optB88-vdW//r2SCAN+rVV10 run on SiO2 (amorphous, dried, strained exposed Si, 1.4 free OH/nm²), reaction [C4H9S]* + MoCl5 → Cl* + [C4H9S]MoCl4 at a full inhibitor layer of butanethiol (bound by BuSH → C4H9S* + H*; 0.7 per nm²), 1.45 nm² cell (remark: not checked against measurements; an unconfirmed saddle; one patch of a glass that a learned potential made; the slab has a lower form) finished: transition-state energy relative to the separated reactants = -0.06 eV, activation barrier from the adsorbed state = 0.92 eV
r2SCAN-D4/SMD//B3LYP-D4 run on the aqueous cleavage of the Si-O bond of Si(OH)2-O in the ring Si(OH)2O(Si(OH)2O)2 (a cluster model of strained SiO2) by F⁻, 3 further explicit waters, etchant at 1 mol/L, associative path (remark: this method missed its lab check) finished: activation free energy at 25 °C (largest rise from the reactants or any earlier minimum) = 53.3 kJ/mol, decadic logarithm of the Eyring–Polanyi rate per bond in s⁻¹ at 25 °C with etchant at 1 mol dm⁻³ = 3.5
r2SCAN+rVV10 run on trimethyl(pyrrolidino)silane adsorbed on amorphous Al2O3 with 7.2 OH per nm², coverage 0.90 per nm², intact (remark: one small patch, and a learned potential made the glass; the surface is metastable, as it has a lower form; a bond of the surface opens) finished: E_def,surf = 1.10 eV, deformation energy of the adsorbate = 0.47 eV, adsorbate-surface interaction energy E_int at the adsorbed geometry = -2.76 eV, nonlocal vdW term of the adsorption energy = -0.64 eV
scalar-relativistic CCSD(T) run on neutral Ag atom interacting with a neutral Hg atom in vacuum, lowest electronic state found, relative to the separate atoms (remark: not checked against measurements) finished: V(r = 1.6 Å) = 25.04 eV, V(r = 1.8 Å) = 10.20 eV, V(r = 2 Å) = 3.852 eV, V(r = 2.2 Å) = 1.224 eV, V(r = 2.4 Å) = 0.203 eV, V(r = 2.6 Å) = -0.143 eV
LAK on r2SCAN geometries run on non-crystalline Ga-Zn oxide of metal composition Ga:Zn = 2:1, Zn atom (bonded to 5 O; 2.41 Å from the defect) at interstitial H (charge -1; as a hydroxyl; nearest metals Zn at 2.4 Å, Zn at 2.5 Å, Zn at 2.6 Å, Zn at 2.8 Å and Ga at 2.8 Å) (remark: such values missed their lab check; a learned potential made the glass; metals trap two of the electrons, and in HSE06 such forms are almost never as stable as charge +1; includes a lasting rearrangement of the glass) finished: ⁶⁷Zn quadrupole coupling constant (C_Q) = 19.0 MHz
DLPNO-CCSD(T)/CBS//B3LYP-D4 plus ωB97M-V/SMD solvation with no outer waters and a literature proton hydration energy run on reaction [Ga(OH)2(H2O)4]⁺ ⇌ [Ga(OH)3(H2O)2] + H2O + H⁺ in aqueous solution (remark: the same calculation in ωB97M-V/SMD missed its lab check; the method's mean absolute error on like measurements is 4.4 log units) finished: acidity constant pK_a at 25 °C = -0.8
optB88-vdW//rev-vdW-DF2 run on CpH adsorbed on Si-terminated NiSi2(111) (remark: the same calculation in rev-vdW-DF2 missed its lab check) finished: chemisorption or physisorption energy (negative if bound) = -1.48 eV, formation energy relative to CH4(g) and H2(g) = 4.49 eV
r2SCAN + spin-orbit coupling + Boltzmann transport with a constant mean free path run on YPtP (P-6m2), r2SCAN structure (remark: not checked against measurements) finished: orbital MR (B ⊥ I, Bλ = 100 T nm, three-axis average) = 0.92 %, orbital MR (B ⊥ I, Bλ = 1000 T nm, three-axis average) = 17 %, longitudinal orbital MR (three-axis average, field × mean free path = 100 T nm) = 0.077 %, longitudinal orbital MR (three-axis average, field × mean free path = 1000 T nm) = 2.9 %